MgSbSe$_{2}$I (010) in C2/m (film 8.1 angstroms in thickness) was studied in HSE06, where its surface energy γ equals 0.29 J/m².
Within OFR2, strontium palladium oxide (Sr$_{2}$PdO$_{4}$) in Pbam is found to have a direction-averaged hole mass m$_{h}$ (harmonic mean) of 1.663 m₀.
Tl2Pd3Se4 in Fmmm was studied in r2SCAN, where its direction-averaged hole mass m$_{h}$ (harmonic mean) equals 0.530 m₀.
Within BEEF-vdW, neutral interstitial In in scandium indium sulfide (Sc$_{6}$InS$_{4}$) in P2$_{1}$/m (44-atom supercell, referenced to the pure elements) (remark: doubtful: it includes the strain energy of another functional's geometry) is found to have a defect formation enthalpy ΔH$_{f}$ of 3.64 eV.